Simulation summary

Formula	Symmetry	lab value	Functional	Remark	Result
RbTcF4	C2/c	-	PBE0	-	largest atomic magnetic moment 2.26 μ_B; volume magnetization μ_0M 0.00 T; energy gain of the FM state over the most stable alternative spin configuration -14 meV per magnetic atom
NaTl3S4	I422	-	r2SCAN meta-GGA	-	magnetization M 0.0 μB per atom
Cs3ICl2	P4/mmm	-	DD-r2SCANH with spin-orbit coupling	-	calculated energy gap 6.1 eV
KNaVF6	P4/nmm	-	HSE06 hybrid DFT	-	calculated energy gap 3.4 eV
lithium zinc nitride	F-43m	-	r2SCAN meta-GGA	-	ε_elec from r2SCAN 6.44
Be10O7N2	R3m	-	DFT (PBE)	-	calculated energy gap 4.3 eV
Na2MnO4	Cmcm	-	r2SCAN+U	-	calculated lowest direct bandgap 0.35 eV
NiPd3Zn	P4/nmm	-	r2SCAN meta-GGA	the magnetic order is undecided	energy gain of the FM state over the most stable alternative spin configuration 0.0 meV per magnetic atom
γ-cobalt orthosilicate	-	density = 5.174 g/cm³ (spinel, from X-ray cell)	r2SCAN+U	-	ρ_calc 5.15 g/cm^3; E_compound − E_competing phases 24 meV/atom
Li2MnCrO4	P-1	-	r2SCAN+U	-	ρ_calc 4.29 g/cm^3; E_compound − E_competing phases 18 meV/atom
Li2InAlS4	I-4	-	r2SCAN meta-GGA	-	heat of formation -1.3 eV per atom
Sr5Sb3H	P63/mcm	-	DFT (PBE)	-	ρ_calc 4.65 g/cm^3; E_compound − E_competing phases -40 meV/atom; cohesion energy 3.03 eV per atom
ZrTc2O6	P-31m	-	r2SCAN meta-GGA	-	heat of formation -2.3 eV per atom
Na3Cd2Cl7	R-3m	-	HSE06+D3	-	magnetization M 0.0 μB per atom
delafossite AgCoO2	R-3m	-	r2SCAN+rVV10	-	ρ_calc 7.67 g/cm^3; E_compound − E_competing phases -106 meV/atom; cohesion energy 4.50 eV per atom
RbFeF3	P-1	-	r2SCAN+U	-	volume per atom 15 Å^3/atom